1. Pd7NiZr4Mg4 in Cm: DFT (r2SCAN) density of states within about 0.4 eV of the Fermi energy 0.604 states/eV per atom
2. HfSrSb in I4/mmm: LAK density of states within about 0.2 eV of the Fermi energy 0.721 states/eV per atom
3. Al2Se3 in I41md: mBEEF effective mass of electrons 0.44 m_e
4. PtMnS2 in R-3m: DFT (LDA) (remark: doubtful) magnetocrystalline anisotropy energy E_MCA (positive favors an easy axis) 0.017 meV per atom, E_MCA/V (easy axis positive) 0.188 MJ/m³
5. ScHOSe in Cmc21: rev-vdW-DF2 hole conductivity effective mass (directional harmonic mean) 0.731 m_e
6. Sc5Sb4Se in I4/m, -0.75% uniaxial strain parallel to [100]: PET-OMAD-S (machine-learned potential) volume per atom 23 Å3/atom
7. MoW2Se6 in P-6m2, -0.75% biaxial strain parallel to (0001): r²SCAN+D3(BJ) volume per atom 21 Å3/atom
8. Sn6Ru5Co in C2/m: SevenNet-l3i5 (machine-learned potential) shear modulus (VRH average) 33.73 GPa, aggregate Young's modulus Y (VRH) 93.29 GPa, Hill-averaged Poisson ratio 0.383, vL (polycrystal) 4.423 km/s, aggregate shear-wave velocity VS 1.927 km/s, θD^el 240.9 K